Simulation summary

| Crystal | Space group | Functional | Mean atomic volume [Å³ per atom] |
|---|---|---|---|
| In₂AgZn | Pm | BEEF-vdW | 23.0 |